[r2SCAN+rVV10] a-SiO2 (4.1 OH/nm²), band of the symmetric C-H stretch of CH3 bonded to C (mixed with the symmetric C-H stretch of CH2 bonded to two C; one mode per cell) at the reacting site before the step O-H* + O-Si(nPr)Cl2* → (O)2Si(nPr)Cl* + HCl (earlier: Si(nPr)Cl3 binds at O-H and loses Cl as HCl), A_cell = 1.5 nm² (remark: such values missed their lab check in r2SCAN+rVV10; one small patch, and a learned potential made the glass): wave number (harmonic) = 3020 1/cm, anharmonic frequency (Morse estimate) = 2893 1/cm, harmonic band position after H → D exchange = 2169 1/cm